Computed values

Substitutional Br on the S site (BrS) (site 1 of 2) in 4H-zinc sulphide (1 out of 16) was studied in DFT-HSE06, where its substitution energy E_sub equals 2.50 eV.
Substitutional In on the Cd site (InCd) in K2CdAsH (space group P21/m) (1 out of 8) was studied in DFT-r2SCAN, where its substitution energy E_sub equals 0.86 eV.
Within DFT-PBEsol, substitutional Zn on the Al site (ZnAl) in δ-lithium aluminum oxide (1 out of 10) is found to have a substitution energy E_sub of 6.09 eV.
Substitutional Cu on the Ti site (CuTi) (12-fold site) in Ti5Te4 (space group I4/m) (1 out of 15) was studied in DFT-PBEsol, where its substitution energy E_sub equals 1.08 eV.
Within BLYP, substitutional Cu on the Pt site (CuPt) (4-fold site) in Y2Pt3ZnGa4 (space group C222) (1 out of 9) (remark: doubtful: it includes the strain energy of another functional's geometry) is found to have a substitution energy E_sub of 1.31 eV.
Within rVV10, substitutional As on the Se site (AsSe) in NbW3S6Se2 (space group Imm2) (1 out of 4) is found to have a substitution energy E_sub of 1.50 eV.
Within PET-OMat-S (machine-learned potential), B substituting for C (next to 3 Mn and 3 Ti) in MnTi3C2As2 (space group P3m1) (1 in 8) is found to have a substitution energy E_sub of 0.03 eV.
Within PET-OMat-S (machine-learned potential), Si substituting for As in In4NPAs2 (space group P-42m) (1 in 8) is found to have a substitution energy E_sub of 1.42 eV.
Within DFT-r2SCAN, substitutional Pb on the Bi site (PbBi) in In4BiTe2 (space group I41/amd) (1 out of 4) (remark: doubtful) is found to have a substitution energy E_sub of 0.15 eV.
Within r²SCAN+rVV10, substitutional Sb on the Te site (SbTe) (site 1 of 3) in Zn7S4Te3 (space group R3m) (1 out of 9) (remark: doubtful: it includes the strain energy of another functional's geometry) is found to have a substitution energy E_sub of 1.38 eV.
Within DFT-PBEsol, Se substituting for P (site 2 of 2) in Ga4NP3 (space group Pmm2) (1 in 12) is found to have a substitution energy E_sub of 0.08 eV.
Within PET-MAD-S 1.6 (machine-learned potential), Ga substituting for Nb in NbAu2 (space group P6/mmm) (1 in 9) is found to have a substitution energy E_sub of 0.44 eV.
Within DFT-HSE06, substitutional Zr on the Ti site (ZrTi) in LiNbO3-type magnesium metatitanate (1 out of 8) (remark: doubtful: it includes the strain energy of another functional's geometry) is found to have a substitution energy E_sub of -0.62 eV.
Substitutional Ge on the O site (GeO) (2-fold site) in palmierite-type Ba3Nb2O8 (1 out of 32) was studied in DFT-r2SCAN, where its substitution energy E_sub equals 7.65 eV.
Within MS0, substitutional Sn on the Sb site (SnSb) in Y8Sb3Te4S (space group R-3m) (1 out of 6) (remark: doubtful: it includes the strain energy of another functional's geometry) is found to have a substitution energy E_sub of 0.61 eV.
Within DFT-r2SCAN, Se substituting for O (site 2 of 2) in NaZnSO4F (space group C2/c) (1 in 16) is found to have a substitution energy E_sub of 3.73 eV.
Substitutional Nb on the Ta site (NbTa) in Sr2TaRuO6 (space group Fm-3m) (1 out of 4) was studied in DFT-r2SCAN, where its substitution energy E_sub equals 0.43 eV.
Substitutional Cr on the In site (CrIn) in indium niobate (space group P2/c) (1 out of 4) was studied in DFT-r2SCAN, where its substitution energy E_sub equals -0.91 eV.
N substituting for O (3-fold site) in AgPd2AuO4 (space group P2/m) (1 in 12) was studied in r²SCAN+D3(BJ)-ATM, where its substitution energy E_sub equals 2.93 eV.
Within DFT-HSE06, substitutional Pb on the Pt site (PbPt) in 1T-platinum ditelluride (1 out of 9) (remark: doubtful) is found to have a substitution energy E_sub of 2.16 eV.
Substitutional Br on the Te site (Br_Te) (site 6 of 7) in Mo3VSeTe7 (space group P3m1) (1 out of 21) was studied in rVV10 (remark: doubtful), where its substitution energy E_sub equals -0.91 eV.
Substitutional Au on the Ti site (AuTi) in D019 trititanium aluminide (1 out of 18) was studied in DFT-r2SCAN, where its substitution energy E_sub equals -0.10 eV.
Substitutional Cu on the Ag site (CuAg) in AgCNS (space group Pnnm) (1 out of 8) was studied in PET-OMat-S (machine-learned potential), where its substitution energy E_sub equals -0.12 eV.
P substituting for C (site 1 of 2) in ZrTi5C6 (space group C2/m) (1 in 18) was studied in WC (remark: doubtful: it includes the strain energy of another functional's geometry), where its substitution energy E_sub equals 0.69 eV.